Simulation summary

SevenNet-l3i5 (machine-learned potential) predicts that Ni4PtCo4 [I4/mmm] (uniaxial strain ∥ [100]: -1.2%) has an atomic volume of 11.4 Å³/atom.

PBEsol predicts that CoHf6S2 [P-62m] has an atomic volume of 17.2 Å³/atom.